Simulation summary

MoNi2Zn, slab model of the (110) surface, about 7 Å thick, with Ti for the outermost Mo by HSE06 -> work function 4.12 eV
TiTa(0 1 0) [No. 65], 8.0 Å film by r2SCAN -> computed band gap 0.00 eV
LiInSi2O6 [C2/c], (001) surface, 7.6 Å film by HSE06 -> electron affinity 3.80 eV
Zr2TiNbN4 [No. 187] by HSE06 -> density of states within about 0.4 eV of the Fermi level 0.305 states/eV per atom
Bi2SbAs5Te6 [Pm] by HSE06 -> volume 29.3 Å³ per atom
Zr5Ru [P4/mmm] by PET-OMAD-S (machine-learned potential) -> elastic constant C44 46.16 GPa, Poisson's ratio (Hill average) 0.339, longitudinal speed of sound in a polycrystal 4.401 km/s, transverse speed of sound in a polycrystal 2.175 km/s, elastic Debye temperature 266.3 K
In5Al3As2Sb6 [Pm], Se substituting for As (next to 3 Al and 1 In), 1 in 4 by LDA -> computed gap between filled and empty levels 0.000 eV
CrFeRh4Ga2 [No. 123] by PBEsol -> density of states within about 0.4 eV of the Fermi level 0.903 states/eV per atom, spin polarisation near the Fermi level -2.65 %, largest spin moment on one atom 3.229 μB
MgZn2Se2Te(0 1 0) [No. 8], 8.3 Å film by HSE06 -> surface energy 0.35 J/m²
VCoAs, slab model of the (110) surface, about 8 Å thick (on the ordered crystal's own axes), with Ir for the outermost Co by PBEsol (remark: doubtful: the gap is so narrow that the bands may be crossed or inverted) -> computed smallest direct gap 0.219 eV
Ti3C2O [No. 12], Ti-site vanadium (site 1 of 2), 1 in 18 by r2SCAN -> substitution energy 1.20 eV
LaSb2 [P4/nmm], (100) surface, 4.5 Å film by N12 (remark: doubtful) -> density of states within about 0.2 eV of the Fermi level 0.590 states/eV per atom
Zr4TiZn5 [P4/mmm], (101) surface, 12.7 Å film by vdW-DF-cx -> work function 3.24 eV
Mg2Ni3P(10-10) [No. 194], 12.7 Å film by LDA -> work function 3.69 eV
Ge4RuP4 [No. 1] by PBEsol -> computed widest gap near the Fermi level 0.981 eV, computed gap between filled and empty levels 0.981 eV
Ca2HgI4 [No. 166], neutral Ca-site vacancy, 28-atom cell, from the pure elements by r2SCAN+rVV10 -> defect formation energy 5.56 eV